Computed values

DFT-r2SCAN predicts that a neutral V_S center (site 4 of 4) in ZnSn2PbS4 (space group #8) (32-atom cell, from the pure elements) has a formation enthalpy of 2.4 eV.
DFT-HSE06 predicts that a neutral O interstitial in ScSi2TaO8 (space group I-4) (24-atom cell, from the pure elements) (remark: doubtful: it includes the strain energy of another functional's geometry) has a formation enthalpy of 3.0 eV.
rVV10 gives a neutral V_Se center (site 2 of 4) in ReW2NbSe8 (space group #44) (24-atom cell, from the pure elements) a formation enthalpy of 2.7 eV.
DFT-HSE06 gives a neutral Ga_Ag center in Ga2AgLa2 (space group #12) (30-atom cell, from the pure elements) (remark: doubtful: it includes the strain energy of another functional's geometry) a formation enthalpy of -0.8 eV.
DFT-r2SCAN predicts that a neutral V_W center in MnCrWNb (space group #216) (32-atom cell, from the pure elements) has a formation enthalpy of 4.1 eV.
DFT-HSE06 gives a neutral Si vacancy (site 2 of 4) in SnSi7Ge8 (space group P-42m) (32-atom cell, from the pure elements) (remark: doubtful: it includes the strain energy of another functional's geometry) a formation enthalpy of 3.1 eV.
r²SCAN+D3(BJ) predicts that a neutral Al-on-As antisite in In4AlP3As2 (space group Imm2) (30-atom cell, from the pure elements) (remark: doubtful: it includes the strain energy of another functional's geometry) has a formation enthalpy of 3.3 eV.
DFT (LDA) predicts that a neutral V_Cr center in CrZrB (space group #129) (24-atom cell, from the pure elements) (remark: doubtful: it includes the strain energy of another functional's geometry) has a formation enthalpy of 3.2 eV.
PET-OMat-S (machine-learned potential) predicts that a neutral Si_Ge center (site 6 of 8) in SnSiGe2 (space group #1) (32-atom cell, from the pure elements) has a formation enthalpy of 0.1 eV.
DFT-HSE06 predicts that a neutral V_N center (site 3 of 5) in GaIn4N5 (space group #160) (30-atom cell, from the pure elements) (remark: doubtful: it includes the strain energy of another functional's geometry) has a formation enthalpy of 1.8 eV.
PET-OMAD-S (machine-learned potential) predicts that a neutral V_Zn center in a sheet of ZnSnSeTe (36-atom cell, from the pure elements) has a formation enthalpy of 1.2 eV.
DFT-HSE06 gives a neutral La_i center in InLaF6 (space group #225) (32-atom cell, from the pure elements) (remark: doubtful: it includes the strain energy of another functional's geometry) a formation enthalpy of 0.8 eV.